First-principles data

## amorphous InGaZnO₄ quenched at 270 K/ps, metal with a share of the trapped electrons at interstitial H (charge -1; with two electrons trapped on metals)
LAK ΔSCF on r2SCAN geometries results
remark: not checked against measurements; a learned potential made the glass; some sites may ionize in a larger cell; some sites aren't minima in HSE06; some sites include a lasting rearrangement of the glass; most sites are probably less stable than at charge +1
scatter (1σ) of the core-level In 3d binding-energy shift (over 35 sites where that is In): 0.26 eV